## Nb5Si3 (space group Fmmm), substitutional lithium on the silicon site (site 2 of 3), 1 in 12
DFT-HSE06 results
remark: doubtful
substitution energy: 2.68 eV

## AlGa2P3 (space group Cc), (010) face, 5.8 Å film
HSEsol results
computed smallest direct gap: 1.230 eV

## Al5As6In (space group P-4m2)
DFT-r2SCAN results
lattice constant a: 4.063 Å
lattice constant c: 17.24 Å

## B2CrTa2 (space group P4/mbm), substitutional carbon on the boron site, 1 in 12
DFT-HSE06 results
substitution energy: 1.19 eV

## Cl2KTl (space group P4/mmm)
DD-r2SCANH results
computed widest gap near the Fermi level: 3.854 eV
computed gap between filled and empty levels: 3.854 eV

## As2Cd (space group I4122), substitutional gold on the arsenic site, 1 in 16
SCAN+rVV10 results
remark: doubtful: it includes the strain energy of another functional's geometry
substitution energy: 1.16 eV

## F6Mn2Sr (space group P-31m), (10-11) face, 7.0 Å film
DFT-HSE06 results
remark: doubtful: the result may have an error that comes from the set-up or the analysis
largest spin moment on one atom: 4.406 μB

## PtNi2, (010) film, about 11 Å thick
PBEsol+SOC results
work function: 5.38 eV

## Ag4Al5 (space group P-1), (100) face, 8.1 Å film
DFT-PBEsol results
work function: 4.17 eV

## As3Sc5 (space group P63/mcm), neutral scandium vacancy (15-fold site), 48-atom cell, Sc-rich
DFT-PBEsol results
defect formation energy: 2.40 eV

## CoIn2Zr6 (space group P-62m)
DFT-r2SCAN results
computed band gap: 0.00 eV

## HfZrAsP (space group P-6m2)
DFT-r2SCAN results
energy of formation: -1.43 eV per atom

## BiAlTe3 (space group P21/m), (010) surface, 12.4 Å film
HISS+SOC results
electron affinity: 4.54 eV

## IrRhW2 (space group P4/mmm), (110) face, 3.9 Å film
DFT-HSE06 results
computed band gap: 0.00 eV

## kesterite-type Cu2S4SnZn, substitutional oxygen on the sulfur site, 1 in 16
DFT-r2SCAN results
lattice constant a: 5.396 Å
lattice constant c: 10.73 Å
mean distance from the doped site to its 4 nearest neighbours: 2.300 Å
change in volume per atom: -1.486 %

## Hf2Ni12Si7 (space group P-3), substitutional arsenic on the silicon site (6-fold site), 1 in 14
r2SCAN+SOC results
remark: doubtful: it includes the strain energy of another functional's geometry
substitution energy: 0.41 eV